First-principles data

## Nb5CrMn4 (space group P4/mmm), (110) surface, 6.4 Å film
HSE06 results
work function: 4.46 eV

## tetragonal ZrTi3Ge2 (space group I4mm), neutral interstitial N, 30-atom host supercell, chemical potentials taken from the elemental phases
GGA-PBEsol results
formation energy: -0.95 eV

## trigonal CsTiO6I (space group P312), neutral Cs interstitial, 27-atom host supercell, chemical potentials taken from the elemental phases
LDA results
remark: doubtful: it includes the strain energy of another functional's geometry
formation energy: -2.49 eV

## rhombohedral Ti2CSb (space group R-3m), B substituting for C, sublattice concentration 1/7
HSE06 results
substitution energy: 0.72 eV

## CaCl2 (calcium chloride), (101)-oriented slab, ~14 Å thick, outermost Cl replaced by Br
HISS results
computed smallest direct gap: 6.215 eV

## trigonal Pt2Al3 (space group P-3m1)
BEEF-vdW results
density of states within about 0.4 eV of the Fermi level: 0.199 states/eV per atom

## orthorhombic Y3ScO6 (space group Cmc21), Al substituting for Sc, sublattice concentration 1/4
MACE-MPA-0 (machine-learned potential) results
substitution energy: 0.89 eV

## orthorhombic TlIn4I5 (space group Immm), neutral In vacancy (site 1 of 2), 30-atom host supercell, chemical potentials taken from the elemental phases
HSE06 results
remark: doubtful: it includes the strain energy of another functional's geometry
formation energy: 0.90 eV

## triclinic Se3S (space group P1)
HSE06+D3(BJ) results
electron effective mass: 0.67 m_e

## tetragonal ScPt2Si2 (space group P4/nmm), Ti substituting for Sc, sublattice concentration 1/8
r2SCAN+SOC results
density of states within about 0.4 eV of the Fermi level: 0.402 states/eV per atom

## orthorhombic Ag2SiSeTe2 (space group Cmc21), (010) face, slab thickness = 11.1 Å
HSE06 results
mean distance to the nearest neighbour: 2.492 Å
distance between the film's outermost nuclei: 9.221 Å
shortest distance between two atoms: 2.163 Å

## tetragonal V2Ir3Al (space group P4/mmm), (110) face, slab thickness = 3.9 Å
HSEsol+SOC results
density of states within about 0.2 eV of the Fermi level: 0.638 states/eV per atom

## tetragonal Fr2WOCl5 (space group I4mm), (100) face, slab thickness = 14.3 Å
r2SCAN+rVV10 results
work function: 4.50 eV

## ScAuIn5 (space group P4/mmm), neutral In vacancy (12-fold site), 28-atom cell
mBEEF results
density of states within about 0.4 eV of the Fermi level: 0.397 states/eV per atom

## Pd9CuIn2 (space group P4/mmm), neutral In-on-Pd antisite (site 1 of 4), 24-atom cell
GGA-PBEsol results
density of states within about 0.4 eV of the Fermi level: 0.753 states/eV per atom

## InGaSSe (space group C2/m), Pb substituting for Ga, 1 in 6
HSE06+D3(BJ) results
computed widest gap near the Fermi level: 0.531 eV
computed gap between filled and empty levels: 0.518 eV
net spin moment of the cell: 1 μB
largest spin moment on one atom: 0.191 μB